First-principles data

transition-state theory on rev-vdW-DF2//r2SCAN+rVV10 gives H2 adsorbed on amorphous SiO2 with 4.1 OH per nm², carrying the product of O-H* + WF6 → O-WF5* + HF (simulation cell cross-section 1.45 nm²) (remark: not checked against measurements; one patch of a glass that a learned potential made; the reference surface relaxed to a lower form; the slab has a lower form) a 250 °C rate constant for desorption as the intact molecule, as log10(k/s⁻¹) of 12.9, a 350 °C rate constant for desorption as the intact molecule, as log10(k/s⁻¹) of 12.9 and a 450 °C rate constant for desorption as the intact molecule, as log10(k/s⁻¹) of 12.8.
transition-state theory with Eckart tunneling on PW6B95-D3(BJ)//ωB97X-D3(BJ) predicts that the gas-phase ligand exchange Rh(acac)(cod) + SiH2Cl2 → Rh(cod)Cl + SiH2ClOC(CH3)(CHC(CH3)(O)) (acac: acetylacetonate, cod: 1,5-cyclooctadiene) (remark: not checked against measurements) has a log10 k at 100 °C (high-pressure limit, k in cm³ molecule⁻¹ s⁻¹) of -22.9, a log10 k at 200 °C (high-pressure limit, k in cm³ molecule⁻¹ s⁻¹) of -21.4, a log10 k at 300 °C (high-pressure limit, k in cm³ molecule⁻¹ s⁻¹) of -20.4 and a log10 k at 400 °C (high-pressure limit, k in cm³ molecule⁻¹ s⁻¹) of -19.6.
r²SCAN predicts that the Σ89 (994)[1-10] symmetric tilt grain boundary in bcc Mo has a site-to-nucleus distance of the largest interstitial site of 2.15 Å.
ωB97M-V/SMD//B3LYP-D4 gives the aqueous cleavage of the Ge-O bond of GeH3-OH by HCl (3 further explicit waters, etchant at 1 mol/L, its parts already together, associative path) (remark: this method missed its lab check) an overall free-energy barrier ΔG‡ (25 °C, largest climb from the reactants or any earlier minimum) of 26.4 kJ/mol and a common logarithm of the transition-state theory (TST) rate per bond per second with 1 molar pre-associated etchant at 25 °C of 8.2.
HSE06 gives interstitial Mg in cubic Sc2O3 [Ia-3] (remark: a lower state may be missing; the carriers may be the host's own; this method missed its lab check on levels) a zero-phonon transition energy for hole capture by the q = +1 defect of 4.85 eV, a lattice relaxation energy for hole capture by the +1 charge state of 1.04 eV, an average phonon energy for hole capture in charge state +1 of 63 meV, a lower bound on the Huang–Rhys factor S for hole capture in charge state +1 of 16.5, a classical hole capture barrier (q = +1) of 3.46 eV and an emission peak energy for radiative hole capture in charge state +1 of 3.80 eV.
RPBE gives the vacancy in Rh [Fm-3m] (remark: the same calculation in r2SCAN missed its lab check on diffusion in compounds, but not in pure metals) a migration energy ΔEm of 1.75 eV and an activation energy of diffusion, formation plus migration of 3.43 eV.
PBEsol predicts that a Pt-on-Mo substitution in Mo3Si [Pm-3n] (remark: not checked against measurements) has an E_f − E_f,min for Pt sites, Mo-rich limit bounded by zero native defect formation energy of 2.88 eV, an E_f − E_f,min for Pt sites, Si-rich limit bounded by zero native defect formation energy of 0.00 eV and a formation energy above that of the most favorable Pt site, for chemical potentials at the middle of their allowed range of 1.02 eV.
r2SCAN with HSE06 band edges + a polaron self-interaction correction predicts that a Mg-on-Zr substitution in ordered Hf0.5Zr0.5O2 [P-1] (chemically ordered alloy, growth conditions giving the lowest formation energy, Δμ(Mg) = -4.85 eV, Δμ(Zr) = -9.04 eV with respect to elemental Mg and Zr) (remark: not checked against measurements) has an energy of formation for net charge -1 with the electron chemical potential at the VBM of 4.40 eV.
PBEsol ΔSCF on r2SCAN+rVV10 geometries predicts that an O atom (bonded to H and C) of intact adsorbed EtCOOH on bare Ru(0001) (coverage 0.99 per nm²) (remark: not checked against measurements) has a core-level O 1s binding-energy shift (relative to O bonded to H and C in gaseous EtCOOH, after adding the adsorbate-free surface's work function) of -1.73 eV.
RPBE on rescaled r2SCAN geometries gives the V_W–B complex in WSi2 [I4/mmm] (B coordinated by 4 Si and 3 W, vacancy formation energy included, B referenced to α-rhombohedral boron and removed W to elemental W) (remark: not checked against measurements; vacancy energies converge slowly with the cell's size in this crystal) a solution energy without ZPE correction of 4.76 eV.
r2SCAN on HSE06 geometries predicts that an Al–vacancy defect pair (Al_Ga–Va_Ga) in GaN (charge -1, spin 1, about C1 symmetry, nucleus: Ga with 4 N at 1.93 to 1.98 Å, 1.93 Å from the atom with the most spin) (remark: the isotropic part lacks core polarization; in a test radical the isotropic part was over 25% off the all-electron value) has an A_iso(⁶⁹Ga) of -47.5 MHz and a b(⁶⁹Ga) (axial hf term, A∥ = a + 2b) of 0.46 MHz.
HSE06 on r2SCAN geometries predicts that an O atom (bonded to 1 In and 3 Zn; 3.20 Å from the defect) at an O vacancy (charge 0; the missing O was bonded to 3 In; nearest metals In at 1.8 Å, In at 1.9 Å, In at 2.3 Å, Zn at 3.1 Å and Zn at 3.2 Å) in amorphous indium-zinc oxide (1:5 In:Zn) (remark: such values missed their lab check; a learned potential made the glass) has a ¹⁷O NMR quadrupolar coupling parameter C_Q of 2.02 MHz.
r²SCAN gives Sb-doped 4H-SiC (P6₃mc, 0.781% of Si sites substituted, 3.8×10²⁰ cm⁻³) (charge-neutral periodic doping, hexagonal site bonded to 4 carbon atoms, cell fixed to the undoped r2SCAN lattice, dopant site symmetry 3m, no spin-orbit interaction) (remark: the same calculation in HSE06 missed its lab check; another form is close in energy, and other methods may prefer it) an optical effective mass along the c axis (undoped host, rigid bands, same electron concentration) of 0.450 mₑ and an optical effective mass perpendicular to the c axis (undoped host, rigid bands, same electron concentration) of 0.389 mₑ.
r2SCAN-D4//ωB97X-D3(BJ) gives gaseous SbO (name: antimony monoxide) (remark: not checked against measurements) a vertical ionisation energy (VIE) of 8.21 eV, an IP_ad of 8.21 eV, a vertical first electron affinity of 1.53 eV, an adiabatic EA of 1.65 eV and a vertical detachment energy of the anion of 1.66 eV.
r2SCAN ΔSCF on r2SCAN+rVV10 geometries gives a surface Co atom (bonded to 7 Si, and to Zr of the adsorbate; 0.6 Å below the adsorbate-free surface's top heavy atom; one of 3 alike) beside intact adsorbed Zr(NMe2)4 on uncovered (111) face of CoSi2 with a terminal silicon–cobalt–silicon trilayer (adsorbate coverage of 0.91 per nm²) (remark: its lab check passed, but had no case like this) a Co 2p3/2 binding energy shift relative to the substrate peak of -0.16 eV, an initial-state component of the Co 2p3/2 binding energy shift with respect to the substrate line of -0.07 eV and a final-state component of the Co 2p3/2 CLS (referenced to the substrate line) of -0.09 eV.
ωB97M-V//ωB97X-D3(BJ) predicts that the gas-phase dissociative electron attachment e⁻ + InMe3(thf) → InMe2(thf)⁻ (as loosely held pieces) + CH3 (thf: tetrahydrofuran) (remark: not checked against measurements) has a thermochemical reaction threshold ΔE(0 K) of 1.85 eV.
PBE0-D3(BJ)//ωB97X-D3(BJ) gives the gas-phase dissociation MoCpH2 → MoCpH + H (remark: not checked against measurements; a ground state's spin is unsure) a bond dissociation energy at 0 K of 2.72 eV.
PBEsol gives Ir-Al divacancy in IrAl [Pm-3m] (remark: not checked against measurements; pairs of vacancies form at almost no cost in this crystal) a binding energy for Al vacancy and Ir vacancy (positive if bound) of -0.42 eV.
rev-vdW-DF2 predicts that the elementary step CH2C(CH)OH* + * → CH2C(CH)O* + H* on Cu(111) (remark: not checked against measurements) has a ΔE of reaction with adsorbates at infinite separation of 0.42 eV.
r2SCAN+rVV10 gives non-polar orthorhombic (Pbcn) HfO2 with Ge on 25% of the cation sites (stress-free, one quasi-random Hf24Ge8O64 cell) (remark: not checked against measurements) a smallest of the three pseudocubic lattice parameters of 4.809 Å, a second-longest pseudocubic lattice parameter of 5.063 Å and a longest edge of the pseudocubic cell of 5.553 Å.
LAK with a full core hole on r2SCAN geometries gives an O atom (neighbours Ga at 1.83 Å (which has 4 O), Ga at 1.83 Å (4 O), In at 2.20 Å (6 O)) in amorphous InGaZnO4 of low density (5.24 g/cm³) (defect-free, quenched sample 3, 1 eV broadening, energy scale calibrated to ZnO's measured peak) (remark: not checked against measurements; a learned potential made the glass) an O K-edge XAS cross section at the maximum of the sole peak of 1.09 Mb.
r2SCAN-D4//ωB97X-D3(BJ) predicts that the gas-phase dissociative electron attachment e⁻ + C2HF3 → CHF=CF + F⁻ (parent molecule: trifluoroethylene) (remark: not checked against measurements) has a thermochemical reaction threshold ΔE(0 K) of 2.06 eV.
PBEsol gives the band of the Ge-H stretch of GeH bonded to Ge and two Si (one mode per cell) at the reacting site before the step Si-H* + MoO2Cl2 → Si-MoO2Cl* + HCl on H-passivated Si0.5Ge0.5(100)-2×1 surface with one H atom per dimer atom (supercell cross-section 1.2 nm²) (remark: not checked against measurements; one random arrangement of the alloy; rough, from few k-points) an IIR per cell (in-plane, x + y) of 53 km/mol.
r²SCAN predicts that antipolar Pbca ZrO2 with a cation-site Al fraction of 6.25% and O-site vacancy fractions of 1.56% compensating plus 1.56% uncompensated (fully relaxed, single Zr30Al2O62 SQS) (remark: not checked against measurements) has an energy relative to the polar orthorhombic Pca2_1 phase of 21.9 meV per formula unit.
vdW-DF2 predicts that NMe3 adsorbed on bare β-Mo2N(001) (adsorbed without dissociation, 0.69/nm²) (remark: the surface is metastable, as it has a lower form) has a shortest bond from adsorbate N to surface Mo of 2.50 Å.
r2SCAN+rVV10 gives the P42/nmc tetragonal modification of Hf0.5Zr0.5O2 (polar-phase (101) in-plane lattice, ε∥ = +3%, this phase in its lowest-energy epitaxial orientation, single quasirandom Hf16Zr16O64 supercell) (remark: the tetragonal cell is distorted, and is tetragonal only on average) a mean Bader net atomic charge on hafnium of 2.73 e, a mean Bader net atomic charge on zirconium of 2.69 e and a mean Bader net atomic charge on oxygen of -1.36 e.
r2SCAN+rVV10 gives the reaction Cl* + H* → HCl(g) (recombinative desorption; both atoms leave one Ge atom) with both atoms from the first of two neighbouring top atoms that aren't dimerised (GeH-Cl and GeH-H) on otherwise H-covered Si(001)-2×1 (2.36 nm² cell) (remark: this method missed its lab check on barriers) an activation energy of 1.89 eV and a reverse activation barrier measured from the adsorbed final state of 0.65 eV.
detailed balance with unit sticking on rev-vdW-DF2 gives SiHF3 adsorbed on W(110) (remark: this method missed its lab check on binding energies; some starts fell apart, so it may be short-lived) a lg(k_des/s⁻¹) at T = 200 °C of 13.3, a lg(k_des/s⁻¹) at T = 300 °C of 13.5 and a lg(k_des/s⁻¹) at T = 400 °C of 13.7.
LC-ωPBE-D3(BJ)/SMD//B3LYP-D4 predicts that the aqueous cleavage of the Ge-Si bond of Ge(SiH3)(OH)2-SiH3 (a cluster model of SiGe) by water (helped by ethylenediamine) (3 further explicit waters, etchant at 1 mol/L, associative path) (remark: this method missed its lab check; ωB97M-V's barriers for Ge and SiGe are far above those from measured etch rates) has an overall free-energy barrier ΔG‡ (25 °C, largest climb from the reactants or any earlier minimum) of 103.2 kJ/mol and a common logarithm of the transition-state theory (TST) rate per bond per second in 1 molar etchant at 25 °C of -5.3.
PBEsol ΔSCF on r2SCAN+rVV10 geometries predicts that an N atom (bonded to 2 C and Zr, and to Ti of the surface; one of 3 alike) of intact adsorbed Zr(NMe2)4 on pristine TiN(100) (adsorbate coverage of 0.86 per nm²) (remark: its lab check passed, but had no case like this; the hole is probably overscreened in this small cell) has a BE(N 1s) relative to the Fermi edge with single-line experimental calibration of 399.16 eV and a N 1s binding energy shift relative to the substrate peak of 1.73 eV.
ωB97X-D3(BJ) predicts that gaseous AlCl(NMe2)⁻ (singlet, anion of: chloro(dimethylamido)aluminium) has an Al–Cl distance of 2.309 Å, an Al–N distance of 1.861 Å and a θ(Cl–Al–N) of 99 deg.
scalar-relativistic Hartree-Fock predicts that an isolated pair of neutral Kr atoms (lowest electronic state found, head-on collision, by centre-of-mass energy) (remark: the same calculation in r2SCAN missed its lab check on noble gases' repulsion below 80 eV) has a closest-approach distance at 1 eV of 2.757 Å, a closest-approach distance at 3 eV of 2.398 Å, a closest-approach distance at 10 eV of 1.989 Å, a closest-approach distance at 30 eV of 1.589 Å, a closest-approach distance at 100 eV of 1.181 Å and a closest-approach distance at 300 eV of 0.878 Å.